Calculated properties

With r²SCAN, we obtain for the GaNbTi(10-12) surface (P63/mmc) a surface energy of 2.27 J/m². Calculations on the Ga15NbO32Sn8(10-1) surface (P1) with r²SCAN yield a surface energy of 0.71 J/m². Calculations on the NiO2Pt(11-20) surface (R-3m) with r²SCAN yield a surface energy of 1.35 J/m². Calculations on the BCaNi4(11-23) surface (P6/mmm) (spin polarisation off) with r²SCAN yield a surface energy of 2.01 J/m². With r²SCAN, we obtain for the CdNa2Te2(101) surface (Ibam) a surface energy of 0.27 J/m². Calculations on the lutetium nickelate(11-3) surface (Pnma) with r²SCAN yield a surface energy of 1.53 J/m². Calculations on the AlGaMgS4(121) surface (I-4) with r²SCAN yield a surface energy of 0.72 J/m². Calculations on the Al31Os(100) surface (Pm-3m) with r²SCAN yield a surface energy of 1.10 J/m².